intermetallic PtPd2Sn (No. 123) / TM (remark: doubtful: it includes the strain energy of another functional's geometry) / formation energy per atom -0.6 eV/atom
CoRhAs2 (cobalt rhodium arsenide) (No. 164) / LDA (remark: doubtful: it includes the strain energy of another functional's geometry) / formation energy per atom -0.4 eV/atom
Li2MgSnS4 (lithium magnesium tin sulfide) (No. 82) / rSCAN (remark: doubtful: it includes the strain energy of another functional's geometry) / formation energy per atom -1.2 eV/atom
Li2MgCuF6 (lithium magnesium copper fluoride) (No. 123) / r2SCAN+D4 (remark: doubtful: it includes the strain energy of another functional's geometry) / formation energy per atom -2.8 eV/atom
Mg4S2SeTe (P3m1) / PET-MAD-S 1.6 (machine-learned potential) / formation energy per atom -1.4 eV/atom
intermetallic Au4Ag5 (No. 139) / OFR2 (remark: doubtful: it includes the strain energy of another functional's geometry) / formation energy per atom -0.1 eV/atom
Ta3Al2S6 (tantalum aluminum sulfide) (No. 155) / PET-MAD-S 1.6 (machine-learned potential) / formation energy per atom -1.0 eV/atom
Zr2WS2Se4 (P3m1) / r2SCAN+rVV10 / formation energy per atom -1.2 eV/atom